Calculations on oxygen vacancy in TiN(001)/m-HfO₂(010)/TiN(001) stack with 3.7 extra O atoms per nm² (in the m-HfO₂ dielectric, 10.0 Å from the terminating plane of the electrode at interface 1, first shell of 3 Hf, density per area 9.4×10¹³ cm⁻²) with HSE06 hybrid DFT (remark: one site in one model; another charge is nearly as low) yield a charge state at the electrode's Fermi level of 1 e, a number of Bader electrons that the electrode gains from the defect of 0.58 and a shortest distance across the vacancy, Hf-Hf of 3.44 Å.